MgAg2SnSe4 [I-42m] by MACE-MPA-0 (machine-learned potential) → lowest optical phonon frequency at Γ (imaginary shown as negative) 37.63 cm-1
Y2InN [R-3m] by SevenNet-l3i5 (machine-learned potential) → lowest optical phonon frequency at Γ (imaginary shown as negative) 78.42 cm-1